Simulation summary

Calculations on the v(Ti)-v(O) associate in rutile TiO₂ (space group P4₂/mnm, #136) (charge -1, spin 1/2, about C1 symmetry, nucleus: Ti with 6 O at 1.84 to 2.15 Å, 3.23 Å from the atom with the most spin) with PBEsol on HSE06 geometries (remark: this charge is never the stable one) yield an isotropic hyperfine parameter a for ⁴⁷Ti of 0.99 MHz, an anisotropic HFCC b(⁴⁷Ti) in A∥ = A_iso + 2b of -0.13 MHz, a ⁴⁷Ti quadrupolar coupling constant of -11.5 MHz and a spin density integrated over the atom's Voronoi cell of -0.001 electrons.